## a-In–Ga–Zn–O with cation ratio In:Ga:Zn = 2:1:1, O atom (neighbours Ga at 1.83 Å (which has 4 O), Zn at 2.04 Å (4 O), In at 2.13 Å (5 O), Zn at 2.32 Å (4 O); 2.01 Å from the defect) at an O vacancy (charge +2; the missing O was bonded to 1 In, 1 Ga and 2 Zn; nearest metals Zn at 1.9 Å, In at 2.4 Å, Zn at 2.8 Å, Ga at 2.8 Å and Ga at 3.6 Å)
HSE06 ΔSCF on r2SCAN geometries results
remark: not checked against measurements; a learned potential made the glass; includes a lasting rearrangement of the glass; without the cell's charged background, about 0.2 eV higher per unit of positive charge
E_B(O 1s) − ⟨E_B(O 1s, defect-free film)⟩: 0.85 eV

## hydroxylated monoclinic HfO2(-111) surface (2.3 terminal OH/nm², 2.3 bridging OH/nm²), O atom (in C6H15O3Si; bonded to C and Si, and to Hf of the surface; one of 2 alike) of the adsorbed product of the step O-H* + Si(OEt)4 → O-Si(OEt)3* + EtOH, at a coverage of 0.76/nm²
PBEsol ΔSCF on r2SCAN+rVV10 geometries results
remark: not checked against measurements; the product may have lower forms
O 1s binding energy minus that of O attached to C and Si in gas-phase Si(OC2H5)4: -0.38 eV

## Si(001)-supported HfO2/SiO2 containing Al dopants, O atom (bonded to 2 Si at 1.59 to 1.66 Å with an angle of 150°; 3.3 Å from the defect's centre; 1.0 Å into the amorphous SiO2 from the Si/SiO2 interface at the channel's upper face) at a Si dangling bond (backed by three Si) (charge -1; 0.3 Å into the Si from the Si/SiO2 interface at the channel's upper face) in a stack
PBEsol ΔSCF on HSE06 geometries results
remark: atoms' shifts narrowly missed their lab check; one small model of the interface
O 1s core-electron binding energy (CEBE) minus its mean inside the amorphous SiO2 on the channel's top face without the defect: -1.09 eV
initial-state part of the O 1s shift (relative to the mean line inside the amorphous SiO2 on the channel's upper face without the defect): -0.36 eV
final-state (screening) part of the O 1s shift (relative to the mean line inside the amorphous SiO2 on the channel's upper face without the defect): -0.73 eV

## clean Ru(0001), O atom (in CO; bonded to C) of the adsorbed product of the step Ni(CO)4 → Ni(CO)3* + CO*, at a coverage of 0.99/nm²
PBEsol ΔSCF on r2SCAN+rVV10 geometries results
remark: not checked against measurements; the product may have lower forms
O 1s XPS chemical shift referenced to O bonded to C in the free Ni(CO)4 molecule after addition of the adsorbate-free surface's work function: -3.40 eV

## a-In–Ga–Zn–O with cation ratio In:Ga:Zn = 1:3:2, O atom (neighbours Ga at 1.87 Å (which has 3 O), Ga at 2.00 Å (5 O), Ga at 2.01 Å (5 O), In at 2.42 Å (6 O); 2.38 Å from the defect) at an O vacancy holding one H (charge +1; as H on metal; the missing O was bonded to 3 Ga; nearest metals Ga at 1.7 Å, Ga at 2.0 Å, Ga at 2.2 Å, Ga at 3.5 Å and Ga at 3.5 Å)
HSE06 ΔSCF on r2SCAN geometries results
remark: not checked against measurements; a learned potential made the glass; without the cell's charged background, about 0.2 eV higher per unit of positive charge
E_B(O 1s) − ⟨E_B(O 1s, defect-free film)⟩: 1.19 eV

## amorphous In-Ga-Zn oxide (In:Ga:Zn = 10:1:1), O atom (neighbours Ga at 1.87 Å (which has 4 O), In at 2.11 Å (5 O), In at 2.22 Å (5 O)), defect-free, quenched sample 1
HSE06 ΔSCF on r2SCAN geometries results
remark: not checked against measurements; a learned potential made the glass
E_B(O 1s) − ⟨E_B(O 1s, defect-free film)⟩: 0.59 eV

## amorphous Y2O3 on amorphous SiO2, O atom (bonded to 5 Y at 2.17 to 2.79 Å; 5.0 Å into the amorphous Y2O3 from the interface) in a stack
HSE06 ΔSCF results
remark: atoms' shifts narrowly missed their lab check; one small model of the interface
O 1s core-electron binding energy shift (ΔCEBE), with the a-Y2O3 interior average set to zero: 0.28 eV

## bilayer of a-SiO2 on top of a-InGaZnO4, O atom (bonded to 1 Ga at 1.83 Å and 3 Zn at 2.02 to 2.27 Å; 6.9 Å into the amorphous InGaZnO4 from the interface) in a stack
HSE06 ΔSCF results
remark: atoms' shifts narrowly missed their lab check; one small model of the interface
O 1s core-electron binding energy shift (ΔCEBE), with the a-InGaZnO4 interior average set to zero: 0.15 eV

## clean Al(111), O atom (bonded to 3 Al of the surface; one of 2 alike) of reacted O2 (split into 2 × O (on Al)), at a coverage of 0.91/nm²
PBEsol ΔSCF on r2SCAN+rVV10 geometries results
remark: not checked against measurements; other products may be lower
work-function-corrected O 1s binding energy shift vs. O with 2 bonded H neighbours in H2O vapour (Φ of the adsorbate-free surface added): -4.67 eV

## clean RuAl(110) surface, O atom (bonded to C and Ti) of intact adsorbed Ti(OMe)4, at a coverage of 1.00/nm²
r2SCAN ΔSCF on r2SCAN+rVV10 geometries results
remark: not checked against measurements
core-level O 1s binding-energy shift (relative to O bonded to C and Ti in gaseous Ti(OMe)4, after adding the adsorbate-free surface's work function): -1.22 eV
initial-state part of the O 1s shift (relative to O bonded to C and Ti in gaseous Ti(OMe)4, after adding the adsorbate-free surface's work function): 0.86 eV
final-state (screening) part of the O 1s shift (relative to O bonded to C and Ti in gaseous Ti(OMe)4, after adding the adsorbate-free surface's work function): -2.08 eV

## clean GaN(10-10) surface, O atom (bonded to H and C, and to Ga of the surface; donating an H bond to N) of intact adsorbed EtOH, at a coverage of 1.01/nm²
HSE06 ΔSCF on r2SCAN+rVV10 geometries results
remark: not checked against measurements; at best metastable, as a reacted form is lower
core-level O 1s binding-energy shift (relative to O bonded to H and C in gaseous EtOH): -1.45 eV

## amorphous InGaZnO4, O atom (neighbours Ga at 1.81 Å (which has 4 O), In at 2.06 Å (4 O), In at 2.15 Å (6 O); 3.75 Å from the defect) at interstitial H (charge -1; as H on metal; nearest metals In at 1.9 Å, In at 2.2 Å, Ga at 2.6 Å, Ga at 2.6 Å and Zn at 2.8 Å)
r2SCAN ΔSCF results
remark: not checked against measurements; a learned potential made the glass; usually not the lowest form at this charge; without the cell's charged background, about 0.2 eV higher per unit of positive charge
E_B(O 1s) − ⟨E_B(O 1s, defect-free film)⟩: -0.27 eV

## a-In–Ga–Zn–O with cation ratio In:Ga:Zn = 4:1:1, O atom (neighbours In at 2.08 Å (which has 5 O), In at 2.10 Å (5 O), In at 2.13 Å (6 O); 2.52 Å from the defect) at an O vacancy holding one H (charge +1; as H on metal; the missing O was bonded to 3 In and 1 Zn; nearest metals In at 2.0 Å, In at 2.2 Å, Zn at 2.3 Å, In at 2.4 Å and Zn at 3.2 Å)
LAK ΔSCF on r2SCAN geometries results
remark: not checked against measurements; a learned potential made the glass; without the cell's charged background, about 0.2 eV higher per unit of positive charge
E_B(O 1s) − ⟨E_B(O 1s, defect-free film)⟩: 0.37 eV

## amorphous In-Ga mixed oxide with a molar In-to-Ga ratio of 3:1, O atom (neighbours In at 2.11 Å (which has 5 O), In at 2.16 Å (5 O), In at 2.25 Å (5 O), In at 2.37 Å (5 O); 2.83 Å from the defect) at an O vacancy holding one H (charge +1; as H on metal; the missing O was bonded to 4 In; nearest metals In at 2.1 Å, In at 2.2 Å, In at 2.3 Å, In at 3.0 Å and Ga at 3.3 Å)
HSE06 ΔSCF on r2SCAN geometries results
remark: not checked against measurements; a learned potential made the glass; without the cell's charged background, about 0.2 eV higher per unit of positive charge
E_B(O 1s) − ⟨E_B(O 1s, defect-free film)⟩: 0.02 eV

## α-quartz SiO2, P substituting for O, charge -1, atom: O with 2 Si at 1.59 to 1.64 Å, 3.0 Å from the defect
PBEsol ΔSCF on r2SCAN geometries results
remark: such values missed their lab check
O 1s XPS chemical shift relative to the defect-free host: -1.44 eV

## m-HfO2(001) on a-SiO2, O atom (bonded to 1 Si at 1.65 Å and 2 Hf at 2.11 to 2.44 Å; 1.5 Å from the defect's centre; 0.3 Å into the monoclinic HfO2 from the interface) at an O vacancy (charge +2; 1.8 Å into the monoclinic HfO2 from the interface) in a stack
r2SCAN ΔSCF on HSE06 geometries results
remark: atoms' shifts narrowly missed their lab check; one small model of the interface; atoms move off their sites
O 1s core-level shift relative to the mean binding energy inside the defect-free monoclinic HfO2: 1.71 eV